First-principles data

According to r²SCAN shifted to the HSE06 gap, LiCu2AsSe4 (space group I-42m) has a computed optical absorption onset relative to E_g of 0.02 eV, a direct optical absorption onset E_onset at 10 μm⁻¹ of 1.38 eV, an α_direct at λ = 589 nm of 34 per μm and a limiting efficiency of a 0.5-micrometre-thick solar cell based on the direct absorption spectrum of 29.7 %.
At the r2SCAN level, Zr5Sn3B (zirconium tin boride) (space group P63/mcm) shows an elastic shear modulus of 82.0 GPa, an elastic modulus of 199 GPa, a Poisson's coefficient ν of 0.21, a crystallographic density D_x of 7.40 g/cm^3, a B of 116 GPa and an A_U of 0.01.